Simulation summary

Compound & Case & Theory & Remark & Initial-state oxygen 1s core-electron binding energy minus its mean value in the film without defects [eV] & Change in the atom's initial-state O 1s binding energy on introducing the defect [eV] \\
\hline
a-InGaZnO₄ (cooling rate 270 K/ps) & O atom (bonded to 2 Ga and 1 Zn; 2.50 Å from the defect) at interstitial H (charge -1; as a hydroxyl; nearest metals Zn at 2.5 Å, In at 2.5 Å, In at 2.7 Å, Zn at 2.7 Å and Zn at 2.8 Å) & r²SCAN & not checked against measurements; a learned potential made the glass; the structure isn't a minimum in HSE06; it may ionize in a larger cell; metals trap two of the electrons, and in HSE06 such forms are almost never as stable as charge +1; includes a lasting rearrangement of the glass; without the cell's charged background, about 0.2 eV higher per unit of positive charge; with the core hole its sign may differ & 0.00 & 0.23 \\